Computed values

Formula & Space group & System & Functional & Remark & Substitutional energy [eV] \\
\hline
CdSnSi2O7 & C2 & Bi substitutional on Si, 1 out of 6 & DFT-PBEsol & doubtful & 7.24 \\